CuV2O6 (P-1), start: r²SCAN by spin-polarised G₀W₀@r2SCAN → G0W0 quasiparticle energy of the lowest unoccupied d level measured from E_C (r2SCAN start) 0.00 eV
Y2AgTl (Fm-3m, No. 225), (211) facet by r²SCAN → work function Φ 3.39 eV
Sm2RhGe3 (Fmmm, No. 69), (102) facet by r²SCAN → surface energy 1.08 J/m²
PtGaGe (F-43m) by r²SCAN → ΔH_f -0.49 eV per atom
stannite-type Cu2CdGeTe4 by r2SCAN+rVV10 → net magnetization 0.00 Bohr magnetons per atom
CrHf7O16 (P1, No. 1) by MS2 (remark: the magnetic order is undecided) → site magnetic moment (max.) 1.65 μB, μ_0M_s 0.09 T, E(lowest non-FM order) − E(FM) 1 meV per magnetic atom
Sc2Ti2O7 (C2/m, No. 12) by HSE06 → net magnetization 0.00 Bohr magnetons per atom
Zr3TlO (Cmcm, No. 63), (021) facet by r²SCAN → surface energy 1.47 J/m²
carbon (R-3m, No. 166) by r2SCAN+D4 → calculated band gap 0.00 eV; vs measured: C (diamond, Fd-3m): band gap = 5.47 eV (undoped)
titanium(IV) carbonate (R-3, No. 148) by r2SCAN+rVV10 → ΔH_f -2.00 eV per atom
Fe3Sn4 (C2/m), (20-1) surface by RPBE → E_ads of COOH (RPBE) 0.03 eV, E_ads of HCOO (RPBE) -0.77 eV, RPBE adsorption energy difference (COOH minus HCOO) 0.793 eV
B2 PdIn by GGA-PBEsol → mean atomic volume 17.1 Å^3/atom
MgCoSi2 (Cmcm, No. 63), (010) facet by RPBE (remark: on (010), N next to Mg, H to Si) → dissociative adsorption barrier of gas-phase NH3 (RPBE) 0.15 eV, activation barrier E_a for NH3(ads) dissociation calculated with the RPBE functional 1.03 eV, transition-state energy E_TS for dissociative adsorption of NH3 with the RPBE functional 0.153 eV, dissociative chemisorption energy of NH3 with fragments on neighbouring sites at the RPBE level -1.00 eV
V15GeP64 (C2, No. 5) by r²SCAN → calculated band gap 0.18 eV
GdLuO3 (Pnma, No. 62) by r²SCAN → ΔH_f -3.75 eV per atom
SrCaZn2As3 (C2/m), interstitial Na by the study of a defect (r2SCAN, against HSE06's band edges) → defect formation energy (DFE) with E_F at the center of the band gap, under defect-favoring growth conditions 1.12 eV, interstitial formation energy at mid-gap (elemental reference) 0.21 eV